Hf4Zr2C5N (space group Pm) was studied in DFT-PBEsol, where its ρ_calc equals 10.96 g/cc, its mean nearest-neighbor separation equals 2.291 angstrom, its lattice parameter a equals 5.647 angstrom, its unit-cell parameter b equals 3.260 angstrom, its lattice constant c equals 7.985 angstrom and its β angle of the conventional unit cell equals 90.04 degrees.
Within DFT-PBEsol, Fe2PtNi (space group Pmmm) is found to have an E_form of -0.13 eV per atom.
When SrF2 (Fm-3m) is measured, the ionisation energy is 10.96 eV (printed as work function, counted from valence band top). The (111) surface of cubic SrF2 (space group Fm-3m) (16.6 Å film) was studied in rSCAN, where its ionization potential (IP) equals 8.17 eV.
FeCoNi (space group C2/m) was studied in MEAM (force field) (remark: without LO-TO splitting), where its highest phonon wavenumber at q = 0 (without LO–TO splitting) equals 289 cm^-1.